Simulation summary

Task: estimate the SCAN+rVV10 result for Mg5CdS6 (space group C2/m) (remark: doubtful: it includes the strain energy of another functional's geometry).
Answer: formation energy -1.56 eV per atom

Task: estimate the hybrid DFT (HSE06) result for ordered Co4Si0.5Ge0.5 (space group P4/m).
Answer: formation energy -0.26 eV per atom

Task: estimate the PET-MAD-S 1.6 (machine-learned potential) result for Al3PAsSb (space group P3m1).
Answer: formation energy -0.48 eV per atom

Q: What does BEEF-vdW give for NbWS4 (space group C2/m)?
A: The formation energy is -0.80 eV per atom.

Task: estimate the MACE-MPA-0 (machine-learned potential) result for Mn2RhB2 (space group Cmmm) (remark: doubtful: it relaxed to a cell whose proportions differ from the given one's by over 8%).
Answer: formation energy -0.41 eV per atom

Q: What does LAK give for VMoAs2 (space group P-3m1)?
A: The formation energy is -0.31 eV per atom.

Q: What does hybrid DFT (HSE06) give for ordered Ga0.75Al0.25Sb (space group Amm2)?
A: The formation energy is -0.26 eV per atom.

Task: estimate the WC result for Nb3Mo2Pd (space group P4/mmm) (remark: doubtful: it includes the strain energy of another functional's geometry).
Answer: formation energy -0.13 eV per atom

Q: What does DFT (r2SCAN) give for Ga4Al2P3As3 (space group P-4m2)?
A: The formation energy is -0.55 eV per atom.

Task: estimate the DFT (LDA) result for SrMgRh2Ge2 (space group P-3m1).
Answer: formation energy -0.72 eV per atom

Q: What does rev-vdW-DF2 give for TaGeAs (space group P3212)?
A: The formation energy is -0.12 eV per atom.

Task: estimate the r²SCAN+rVV10 result for K2BaCd2O4 (space group C2/m) (remark: doubtful: it includes the strain energy of another functional's geometry).
Answer: formation energy -1.67 eV per atom